DFT results

compound & space group & case & method & remark & result \\
\hline
Co$_{7}$Ge$_{3}$Si & P3m1, no. 156 & - & HSE06 & - & D(E) averaged from about 0.4 eV below to about 0.4 eV above E$_{F}$ 0.244 states/eV per atom; spin polarization near E$_{F}$ -6.82 %; maximum local spin moment 1.993 Bohr magnetons \\
NbRuTa$_{2}$ & Fm-3m, no. 225 & - & LDA & - & D(E) averaged from about 0.2 eV below to about 0.2 eV above E$_{F}$ 0.632 states/eV per atom; mean Fermi speed 5.015 10⁵ m/s \\
URuB4(010) & Cmmm, No. 65 & 9.3 Å thin film & HSE06 & - & computed bandgap energy 0.00 eV \\
MnO$_{4}$Ti & P2$_{1}$/c, no. 14 & neutral O vacancy (next to 2 Mn and 1 Ti), supercell size: 36 atoms & r²SCAN+rVV10 & - & computed largest spacing between adjacent energy levels near the Fermi level 0.683 eV; computed energy separation between the highest filled and lowest empty states 0.683 eV \\
HfPt6Ag & P4/mmm & - & LDA (VWN) & - & computed bandgap energy 0.00 eV \\
Ni$_{5}$PtW$_{2}$ & P-4m2, no. 115 & well-separated dopants & vdW-DF2 & doubtful: the average over energy may be far from the value at the Fermi level itself, and can even change the other way & D(E) averaged from about 0.4 eV below to about 0.4 eV above E$_{F}$ 0.421 states/eV per atom \\
LiZrRhSn & F-43m & - & HISS+SOC & - & computed bandgap energy 1.78 eV \\
Mg3YSc3 & - & (0001) film, about 13 Å thick (on the ordered crystal's own axes), with Zn for the outermost Mg & PBEsol & - & computed bandgap energy 0.00 eV \\
Br$_{3}$ClGeRb$_{2}$ & Immm, no. 71 & - & r²SCAN & - & a-axis lattice constant 5.218 angstrom; unit cell dimension b 5.430 angstrom; lattice parameter c 17.30 angstrom; D$_{calc}$ 3.515 g cm⁻³; average nearest-neighbor distance 2.916 angstrom; mean nearest-neighbor distance d$_{NN}$(Br) 2.780 angstrom \\
Ga$_{2}$IrLaPt & Cmme, no. 67 & Zn replacing Ga (5-fold site), site fraction 1/12 & r²SCAN & - & ΔE$_{sub}$ 0.90 eV \\
BrCl$_{3}$MoO & P1, no. 1 & - & rev-vdW-DF2 & - & ΔH$_{f}$ -1.22 eV atom⁻¹ \\
Hf3TiBi4 & Pmmn & sheet, 1 layer & r²SCAN+D3(BJ) & - & ΔH$_{f}$ -0.11 eV atom⁻¹ \\
NiWO4 & P21/c & (001) surface, 10.0 Å film & HSE06 & - & VBM depth below vacuum 8.04 eV \\
PoTi(10-10) surface & P6$_{3}$/mmc, no. 194 & 12.9 Å thick film & N12 & - & D(E) averaged from about 0.2 eV below to about 0.2 eV above E$_{F}$ 1.152 states/eV per atom \\
Al$_{2}$Ga$_{4}$P$_{3}$Sb$_{3}$ & Cm, no. 8 & - & r²SCAN & - & computed largest spacing between adjacent energy levels near the Fermi level 0.853 eV; computed energy separation between the highest filled and lowest empty states 0.853 eV \\
GaSr$_{4}$Zn$_{3}$ & Pmm2, no. 25 & neutral Ga vacancy, supercell size: 32 atoms & r²SCAN & - & D(E) averaged from about 0.4 eV below to about 0.4 eV above E$_{F}$ 0.785 states/eV per atom \\
Ti2V2W3 & R-3m & neutral Ti vacancy, 28-atom cell, from the pure elements & SOGGA & doubtful: it includes the strain energy of another functional's geometry & formation energy E$_{f}$ 3.48 eV \\
Nb2MoCo & P4/mmm & - & SCAN+rVV10 & - & D(E) averaged from about 0.2 eV below to about 0.2 eV above E$_{F}$ 0.519 states/eV per atom; mean Fermi speed 4.372 10⁵ m/s; spin polarization near E$_{F}$ 48.97 %; maximum local spin moment 1.541 Bohr magnetons \\
BiIrS(100) surface & Pca2$_{1}$, no. 29 & 9.2 Å thick film & HISS+SOC & - & conduction band minimum below the vacuum level 4.29 eV \\
AlRu$_{4}$Ta$_{3}$(110) surface & P4/mmm, no. 123 & 8.6 Å thick film & HSE06 & - & D(E) averaged from about 0.2 eV below to about 0.2 eV above E$_{F}$ 0.406 states/eV per atom \\
Cl$_{6}$InTiTl$_{2}$ & R-3, no. 148 & - & HSE06 & - & maximum local spin moment 0.898 Bohr magnetons \\
Ti5Mo3 & Pmm2 & - & r²SCAN & - & D(E) averaged from about 0.4 eV below to about 0.4 eV above E$_{F}$ 1.341 states/eV per atom \\
Nb3VTe8 & R-3m & sheet, 2 layers & HSE06+D3(BJ) & not the ground state & D(E) averaged from about 0.2 eV below to about 0.2 eV above E$_{F}$ 0.219 states/eV per atom; spin polarization near E$_{F}$ -4.52 %; maximum local spin moment 2.405 Bohr magnetons \\
Fe$_{2}$PdTi$_{3}$(110) surface & P4/mmm, no. 123 & 10.1 Å thick film & PBEsol & - & WF 4.37 eV \\